First-principles data

orthorhombic YF₃
functional: DFT (PBE)
heat of formation: -4.1 eV atom⁻¹
experiment: formation enthalpy -1718.8 kJ/mol (298 K)